DFT results

Within HSE06, a (11-20) slab of HfMgSc2 (R-3m) (film thickness 11.1 Å) is found to have a WF of 3.25 eV.
Within r²SCAN-L, a (001) slab of pyrite-type LiO2 (film thickness 12.0 Å) is found to have a WF of 5.17 eV.